DFT results

a (1 0 0)-oriented Rh2O3(II)-type Al₂O₃ surface (slab thickness = 14.2 Å) was studied in r2SCAN, where its conduction band minimum below the vacuum level equals 1.7 eV. As measured, Al2O3 (phase not stated) has an electron affinity of 1.92 eV.

Within PBE+D3(BJ), MgCdO2 (space group P4/mmm) is found to have an elastic-constant Debye temperature T_D of 505.4 K.

Ta₃Hf₃Sb₂ (space group Pmm2) was studied in SevenNet-l3i5 (machine-learned potential), where its enthalpy of formation equals -0.2 eV per atom.

Within PET-OMAD-S (machine-learned potential), the (100) surface of RbGeCl3 (space group P21/m) (21.9 Å film) is found to have a surface energy of 0.1 J/m².

Within PBE, Te substituting for I in Na₃Cl₂I (space group P-3m1) (+2.4% biaxial strain in the (0001) plane (indexed on the ordered cell), 1 in 4) (remark: doubtful: the moment doesn't fit the electron count, so bands are partly filled on this k-mesh) is found to have a computed largest energy gap near the Fermi level of 2.163 eV and a computed HOMO-LUMO gap of 0.000 eV.

The (11-20) surface of CdZnSe2 (space group P3m1) (12.4 Å film) was studied in r2SCAN, where its ionization energy equals 6.0 eV.

Within PBEsol, a (11-20)-oriented In₂AlSb₂As surface (space group P3m1) (slab thickness = 8.9 Å) is found to have an ionization energy of 4.8 eV.

Within PBEsol+D3(BJ), the (010) surface of AgCuS2 (space group P21/c) (9.3 Å film) (remark: doubtful: it includes the strain energy of another functional's geometry) is found to have a surface energy of 1.3 J/m².

Within PBE+D2, a neutral In vacancy defect in rock-salt InP (cell size N_atoms = 32) is found to have an electronic density of states near the Fermi level (within about 0.4 eV) of 0.540 states/eV per atom.

Ce₂O₂Te (space group I4/mmm) was studied in PBE, where its net magnetization equals 0.4 μ_B/atom.

N substituting for O in Ba₂ZrTiO₆ (space group Fm-3m) (16.7% N doping) was studied in PBE, where its cell length a equals 8.308 Å, its doped-site bond distance d_avg, averaged over the 2 nearest neighbours equals 2.126 Å and its ΔV/V (per-atom volumes) equals 2.089 %.

Within MACE-MPA-0 (machine-learned potential), CsTlBr3 (space group Pm-3m) is found to have an enthalpy of formation of -1.3 eV per atom.